First-principles data

Q: What does r²SCAN ΔSCF on r²SCAN+rVV10 geometries give for a surface Co atom (bonded to 9 Co, and to C of the adsorbate; 0.1 Å above the adsorbate-free surface's top heavy atom; one of 3 alike) beside reacted ZnMe2 (split into CH3Zn (on Co) and CH3 (on Co)) on bare Co(0001) surface (adsorption density 1.19 nm⁻²) (remark: its lab check passed, but had no case like this; other products may be lower; about the mean of a spin-split line)?
A: The Co 2p3/2 binding energy shift relative to the substrate peak is -0.06 eV, the Co 2p3/2 CLS in the initial-state approximation, relative to the substrate peak is -0.11 eV and the final-state (screening) contribution to the Co 2p3/2 binding energy shift from the substrate line is 0.05 eV.

Q: What does RPBE ΔSCF on r²SCAN+rVV10 geometries give for a surface Co atom (bonded to 7 Si, and to Cl of the adsorbate; 0.5 Å below the adsorbate-free surface's top heavy atom; one of 2 alike) beside reacted SnCl4 (split into Cl2Sn (on Co and Si) and 2 × Cl (on Co and Si)) on CoSi$_2$(111) without adsorbates, its outer trilayer consisting of one Co plane between two Si planes (adsorption density 0.91 nm⁻²) (remark: its lab check passed, but had no case like this; other products may be lower)?
A: The Co 2p3/2 binding energy shift relative to the substrate peak is -0.23 eV.